{"compound": "MgFe3Cr8O16", "space_group": "P-4m2", "method": "HSE06", "remark": "the magnetic order is undecided", "max. atomic moment [μ_B]": 3.33, "J_s [T]": 0.00, "energy by which FM order is favored over the best competing order [meV per magnetic atom]": -41}
{"compound": "SnRhMg3", "space_group": "Cmcm", "method": "PBEsol", "G [GPa]": 32, "Young's modulus (Y) [GPa]": 85}
{"compound": "Sr2HfO4", "space_group": "P42/ncm", "method": "r2SCAN", "volumetric mass density [g/cm^3]": 6.51, "decomposition energy ΔE_d (compound minus competing phases) [meV per atom]": 11, "cohesion energy [eV per atom]": 6.49}
{"compound": "(0001)-oriented SnAs3 surface", "space_group": "R-3m", "method": "RPBE", "E_ads(H) from RPBE [eV]": 0.493, "CO adsorption energy using the revised PBE functional of Hammer, Hansen and Nørskov [eV]": -0.01, "energy of adsorption of H minus that of CO using the Hammer–Hansen–Nørskov revised PBE (RPBE) functional [eV]": 0.50}
{"compound": "hR24-tungsten triboride", "space_group": "R-3m", "system": "dilute solid solution of lanthanum", "method": "r2SCAN", "solution energy of La on the B site [eV]": 5.34, "solution energy of La on the B site at saturation [eV]": 8.85, "volume change per La atom substituting for B [Å^3]": 16.7, "La–vacancy binding energy for La on the B site [eV]": 2.04}
{"compound": "Y4ScPd2Cd", "space_group": "I4/mcm", "method": "r2SCAN", "max. atomic moment [μ_B]": 0.23, "J_s [T]": 0.06, "absolute DOS spin polarization at E_F [%]": 3}
{"compound": "In2SiTe6", "space_group": "C2/c", "method": "r²SCAN+rVV10", "V/N [Å³/atom]": 37}
{"compound": "(111)-oriented Au2BaSb2 surface", "space_group": "P21/m", "method": "r²SCAN+rVV10", "workfunction [eV]": 3.9}